Computed values

| crystal | symmetry | theory | remark | mixing enthalpy with respect to Cmmm V₅Cr and Cmmm Nb₅Cr [meV atom⁻¹] |
|---|---|---|---|---|
| intermetallic Nb₃V₂Cr | Cmmm, #65 | LDA | doubtful: it includes the strain energy of another functional's geometry | 35.03 |